CaMo5O8 (P21/c)
functional: r2SCAN+U
number of electrons in occupied 4d states per Mo atom: 4.2
normalized first moment of the occupied Mo 4d projected density of states about the VBM: -3.20 eV
number of electrons in occupied 2p states per O atom: 5.0
normalized first moment of the occupied O 2p projected density of states about the VBM: -4.17 eV

LaAm<sub>5</sub>N<sub>6</sub> (#12)
functional: r2SCAN meta-GGA
number of electrons in occupied 5d states per La atom: 1.4
mean energy of the filled lanthanum 5d states measured from the Fermi level: -2.47 eV
number of electrons in occupied 4f states per La atom: 0.2
mean energy of the filled lanthanum 4f states measured from the Fermi level: -2.13 eV
number of electrons in occupied 6d states per Am atom: 1.4
mean energy of the filled americium 6d states measured from the Fermi level: -2.54 eV

LaRhCu<sub>2</sub> (#59)
functional: r2SCAN meta-GGA
number of electrons in occupied 5d states per La atom: 2.3
mean energy of the filled lanthanum 5d states measured from the Fermi level: -2.51 eV
number of electrons in occupied 4f states per La atom: 0.2
mean energy of the filled lanthanum 4f states measured from the Fermi level: -2.01 eV
number of electrons in occupied 4d states per Rh atom: 8.5
mean energy of the filled rhodium 4d states measured from the Fermi level: -2.49 eV

Y<sub>2</sub>Pt<sub>5</sub>Cu<sub>2</sub>Au (#127)
functional: r2SCAN meta-GGA
number of electrons in occupied 5d states per Au atom: 9.6
mean energy of the filled gold 5d states measured from the Fermi level: -4.38 eV

Pt<sub>2</sub>Cu<sub>3</sub>Ga (#15)
functional: r2SCAN meta-GGA
number of electrons in occupied 5d states per Pt atom: 9.1
mean energy of the filled platinum 5d states measured from the Fermi level: -3.41 eV
number of electrons in occupied 3d states per Cu atom: 9.8
mean energy of the filled copper 3d states measured from the Fermi level: -2.77 eV
number of electrons in occupied 4s states per Ga atom: 1.2
mean energy of the filled gallium 4s states measured from the Fermi level: -7.49 eV

Ti6NiRh5 (Immm)
functional: r2SCAN meta-GGA
number of electrons in occupied 3d states per Ti atom: 2.8
mean energy of the filled titanium 3d states measured from the Fermi level: -2.54 eV
number of electrons in occupied 3d states per Ni atom: 8.8
mean energy of the filled nickel 3d states measured from the Fermi level: -2.46 eV
number of electrons in occupied 4d states per Rh atom: 8.3
mean energy of the filled rhodium 4d states measured from the Fermi level: -3.55 eV

Lu3C2H (Immm)
functional: r2SCAN meta-GGA
number of electrons in occupied 5d states per Lu atom: 1.9
number of electrons in occupied 4f states per Lu atom: 14
mean energy of the filled lutetium 4f states measured from the Fermi level: -3.97 eV
number of electrons in occupied 2p states per C atom: 3.4
mean energy of the filled carbon 2p states measured from the Fermi level: -1.73 eV
number of electrons in occupied 1s states per H atom: 1.2

AgMnP<sub>2</sub>O<sub>7</sub> (#14)
functional: r2SCAN+U
number of electrons in occupied 2p states per O atom: 5.0
normalized first moment of the occupied O 2p projected density of states about the VBM: -3.98 eV